DFT results

- Al$_2$Ni$_3$PdZr$_2$ (space group P3m1, no. 156), neutral Zr monovacancy (V$_\text{Zr}$) (next to 6 Al, 7 Ni and 1 Pd), 32-atom cell: r²SCAN mean outward shift of the defect site's first shell of neighbours -0.043 Å, largest shift of a host atom 0.355 Å
- GaNiRu$_2$Sc$_4$ (space group R$\bar{3}$m, no. 166), neutral Ga monovacancy (V$_\text{Ga}$), 32-atom cell: r²SCAN (remark: doubtful: the result may have an error that comes from the set-up or the analysis) mean outward shift of the defect site's first shell of neighbours -0.026 Å
- Ge7S3Se4 (space group Cm), neutral S vacancy (site 1 of 3), 42-atom cell: GGA-PBEsol mean outward shift of the defect site's first shell of neighbours -0.175 Å, largest shift of a host atom 0.506 Å
- Ni$_2$Se$_2$Tl (space group I4/mmm, no. 139), neutral antisite Se on the Ni sublattice (Se$_\text{Ni}$), 25-atom cell: r²SCAN mean outward shift of the defect site's first shell of neighbours 0.483 Å, largest shift of a host atom 0.762 Å